Calculated properties

## Ru(cymene)(chd)/purge/NH3/purge sequence for thermal ALD of Ru on Ru(10-15), doses: 10 Pa for 2 s then 100 Pa for 10 s, with 5 s purges, chd: 1,3-cyclohexadiene, cymene: p-cymene
a mean-field microkinetic model on rev-vdW-DF2 (worse than guessing on published processes) results
remark: this model missed its lab check; every site acts as a step edge in the model; the precursor already loosens a ligand as it lands; the model has no sink for the precursor's carbon, so any that stays limits growth; no growth of Ru, with solid C favoured; that may be false, as this functional puts deposition too far uphill
net Ru GPC at 100 °C: 0.00 atoms/nm²
net Ru GPC at 200 °C: 0.00 atoms/nm²
net Ru GPC at 300 °C: 0.00 atoms/nm²